Q: What does HSE06-D3(BJ)//r²SCAN+rVV10 with a ωB97M-V cluster correction give for the etch step H2O2(g) → H2O (near the surface, with no covalent bond to it) + O (on the site's own Si and its neighbour H), with the surface's Si-H parted (the first reaction of H2O2 near the Si-Si back bond of (*Si)(*SiH)2SiH) on Si(110):H (1 H per top Si) (periodic slab with a lateral area of 1.25 nm²) (remark: not checked against measurements)?
A: The adsorption energy before reaction (negative if bound) is -0.17 eV and the reaction energy (from the separated reactants to the product) is -4.48 eV.

Q: What does RPBE//r²SCAN+rVV10 give for the reaction Al-O-H* + ZrCl4 → Al-O-ZrCl3* + HCl (next cycle's ligand exchange; following O-H* + AlMe3 → O-AlMe2* + CH4 and then O-AlMe2* + H2O → O-AlMe(OH)* + CH4 and then O-AlMe(OH)* + H2O → O-Al(OH)2* + CH4; the grafted Al is bonded to one O and one OH of the surface) on α-cristobalite SiO2(101) with a single-silanol surface concentration of 4.9 × 10¹⁴ cm⁻² (periodic cell with a 1.63 nm² cross section) (remark: not checked against measurements; the starting surface has a lower form)?
A: The adsorption energy before reaction (negative if bound) is -0.38 eV, the reaction energy (from the separated reactants to the separated products) is 0.21 eV, the reaction energy (from the separated reactants to the separated products, at the best site found) is 0.16 eV, the reaction energy (from the separated reactants to the adsorbed products, before desorption) is 0.28 eV and the desorption energy of the gaseous product is -0.07 eV.

Task: estimate the r²SCAN+rVV10 result for the etch step (*Ge)2(*GeH)Ge(OH) + H2O(g) → (*Ge)2Ge(OH)2 + *GeH2 (H2O breaking the Ge-Ge dimer bond) on germanium (100)-(2×1) surface whose dimers each carry one OH and one H, with OH always on the same side of the row (Ge centre, initial d(Ge–O) = 1.80 Å, d(Ge–Ge) = 2.44, 2.45, 2.51 Å, breaking the bond initially 2.51 Å long, 1.28 nm² cell) (remark: not checked against measurements).
Answer: adsorption energy before reaction (negative if bound) -0.70 eV and reaction energy (from the separated reactants to the product) -0.23 eV

Q: What does HSE06-D3(BJ)//r²SCAN+rVV10 give for the reaction N-H* + AlH3(NEtMe2) → N-AlH2(NEtMe2)* + H2 (first ligand exchange) on β-Si3N4(0001) terminated with 6.0 NH2 and 6.0 NH groups per nm² (periodic cell with a 1.50 nm² cross section) (remark: not checked against measurements)?
A: The adsorption energy before reaction (negative if bound) is -0.91 eV, the reaction energy (from the separated reactants to the separated products) is -1.10 eV, the reaction energy (from the separated reactants to the separated products, at the best site found) is -1.17 eV and the reaction energy (from the separated reactants to the adsorbed products, before desorption) is -0.88 eV.